DFT (PBEsol) gives ordered MgSe₀.₅Te₀.₅ (I4̄2d) (-2.4% equibiaxial strain in (001)) a static εr of 7.7. DFT (r2SCAN) predicts that Rb₂TeCl₄I₂ (I4/m) (with the lattice vectors of Cs₂TeCl₄I₂) has a static εr of 7.8. DFT (r2SCAN) gives tetragonal YNbO4 (I41/a) (-0.75% uniaxial strain along [001]) a static εr of 18.9. DFT (PBEsol) predicts that BaZnOTe (P3m1) has a static εr of 13.5. DFT (r2SCAN) predicts that wurtzite-derived Mg₂PN₃ (uniaxial strain ε = -0.5% along [001]) has a static εr of 9.3. DFT (r2SCAN) predicts that Ba2SH2 (P-3m1) (at 1.5 GPa) has a static εr of 9.8. DFT (r2SCAN) gives RbLiZnS₂ (C2/c) a static εr of 8.8. DFT (r2SCAN) predicts that SrPdO₃ (C2/m) has a static εr of 16.3.